First-principles data

With r²SCAN, we obtain for BaZnP$_2$O$_7$ (P-1) (based on the r²SCAN-rVV10 crystal structure) an electronic permittivity of 2.88.
Calculations on wurtzite ZnO (P63mc) (on the r2SCAN structure) with PBEsol (remark: on the structure from r²SCAN) yield an electronic permittivity of 5.32. When it is measured, the electronic permittivity is 3.75 (wurtzite).